DFT results

| Crystal | Symmetry | Functional | E_inv (G0W0, negative for inverted bands) [eV] | Classification margin from one-shot GW [eV] |
|---|---|---|---|---|
| GaAl2Te3 | C2/m | G0W0@HSE06 with spin-orbit coupling | 2.55 | 2.55 |
| As4 Cd2 Ge1 Si1 | I4̄ | G0W0@HSE06 with spin-orbit coupling | 1.15 | 1.15 |
| Y2GeBr2 | R-3m | G0W0@HSE06 with spin-orbit coupling | 1.26 | 1.26 |
| As1 Ge1 Ir1 | P2₁/c | G0W0@HSE06 with spin-orbit coupling | 0.99 | 0.99 |
| Ba1 Hg1 Sn2 | Cmcm | G0W0@HSE06 with spin-orbit coupling | 0.33 | 0.33 |
| Ca1 N3 Ta2 | P6₃/mcm | G0W0@HSE06 with spin-orbit coupling | -0.59 | 0.42 |
| Cd1 Te2 Zn1 | I4̄2d | G0W0@HSE06 with spin-orbit coupling | 1.88 | 1.88 |
| As7 In8 Sb1 | F4̄3m | G0W0@HSE06 with spin-orbit coupling | 0.16 | 0.16 |